{"compound": "Mn3Pd12Al", "space_group": "P4/mmm", "method": "r2SCAN meta-GGA", "bare plasma frequency ω_pl [eV]": 4.94, "rms electron group velocity at E_F [×10⁵ m/s]": 3.95, "electrical resistivity times electron MFP [×10⁻¹⁶ Ω m²]": 9.70, "minimum plasma energy ħω_p [eV]": 4.66, "max. plasma freq. [eV]": 5.07, "best-axis ρλ [×10⁻¹⁶ Ω m²]": 9.12}
{"compound": "HfCoSi", "space_group": "Pnma", "method": "r2SCAN meta-GGA", "bare plasma frequency ω_pl [eV]": 1.83, "rms electron group velocity at E_F [×10⁵ m/s]": 2.12, "electrical resistivity times electron MFP [×10⁻¹⁶ Ω m²]": 33.5, "minimum plasma energy ħω_p [eV]": 1.79, "max. plasma freq. [eV]": 1.88, "best-axis ρλ [×10⁻¹⁶ Ω m²]": 31.0}